First-principles data

According to ωB97M(2)//PBE0-D3(BJ), the gas-phase reaction BiH2(NHtBu) → BiH + tBuNH2 (remark: not checked against measurements; the products need a change of spin) has a ΔH‡_298K for a single step of 141.3 kJ mol⁻¹.
At the CCSD(T)//PBE0-D3(BJ) level, the gas-phase reaction SiEtF3 → SiHF3 + C2H4 (remark: not checked against measurements) shows a ΔH‡_298K for a single step of 366.2 kJ mol⁻¹.
At the PBE0-D3(BJ)//ωB97X-D3(BJ) level, the homogeneous gas-phase silylation step SiCl₄ + SiH₂Cl₂ → SiHCl₂SiCl₃ + HCl (remark: not checked against measurements) shows a H(TS) − H(separated reactants) at 298 K on the singlet (S = 0) surface of 250.8 kJ mol⁻¹.
At the ωB97M-V//PBE0-D3(BJ) level, the gas-phase reaction BiH3 + NH3 → BiH2(NH2) + H2 (remark: not checked against measurements; the barrier from the reactants' complex may be much higher) shows a H_TS − ΣH(separated reactants) at 298 K, one step of 176.9 kJ mol⁻¹, a Gibbs free energy of activation at 298 K and 1 bar (one step, relative to separated reactants) of 216 kJ mol⁻¹, a Gibbs free energy of activation at 500 K and 1 bar (one step, relative to separated reactants) of 242 kJ mol⁻¹ and a Gibbs free energy of activation at 700 K and 1 bar (one step, relative to separated reactants) of 267 kJ mol⁻¹.
According to optB88-vdW//PBE0-D3(BJ), the gas-phase reaction SiH3CH3 → SiHCH3 + H2 (remark: the same calculation in ωB97M-V missed its lab check on main-group barriers) has an activation enthalpy ΔH‡ at 298 K, one step of 233.5 kJ mol⁻¹.
According to ωB97M-V//ωB97X-D3(BJ), the gas-phase protolysis TiBr4 + HCl → TiBr3Cl + HBr (remark: this method missed its lab check on activation energies) has a H(TS) − H(separated reactants) at 298 K on the singlet (S = 0) surface of 59.8 kJ mol⁻¹.
At the CCSD(T)//PBE0-D3(BJ) level, the gas-phase reaction Ir(iPr-amd)(C2H4)2 + NH3 → Ir(NH2)(C2H4)2 + HiPr-amd (iPr-amd: N,N'-diisopropylacetamidinato) (remark: not checked against measurements; the saddle lies below the separated products; the barrier from the reactants' complex may be much higher) shows a H_TS − ΣH(separated reactants) at 298 K, one step of 9.1 kJ mol⁻¹.
According to r2SCAN-D4//ωB97M-V, the gas-phase reaction Ir(iPr-amd)(chd) + NH3 → Ir(NH2)(chd) + HiPr-amd (chd: 1,3-cyclohexadiene, iPr-amd: N,N'-diisopropylacetamidinato) (remark: not checked against measurements; the saddle lies below the separated products; the barrier from the reactants' complex may be much higher) has a H_TS − ΣH(separated reactants) at 298 K, one step of 26.2 kJ mol⁻¹.